- reaction Mo(CH2CHCH2)Cp(CO)2* → Mo(CH2CHCH)Cp(CO)2* + H* on Mo(110) precovered with 11.4 O per nm², 1.75 nm² cell: harmonic transition-state theory on optB88-vdW//rev-vdW-DF2 (remark: the same calculation in rev-vdW-DF2 missed its lab check on clean surfaces' barriers; the layer has a lower arrangement that the search missed; the layer rearranges into a higher form than its reference, and a lower one may exist; may be too fast, as any rise to the separated fragments isn't counted) log10 of the reactive uptake coefficient at 300 °C, excluding site blocking by the layer 0.0
- reaction Ir(MeCp)(cod)* → Ir(cyclo[C(CH2)CHCHCHCH])(cod)* + H* on Ir(211) precovered with 7.7 CO per nm², 1.82 nm² cell, cod: 1,5-cyclooctadiene: harmonic transition-state theory on RPBE//rev-vdW-DF2 (remark: any barrier to entering the layer is left out; may be too fast, as any rise to the separated fragments isn't counted) log10 of the reactive uptake coefficient at 300 °C, excluding site blocking by the layer -24.2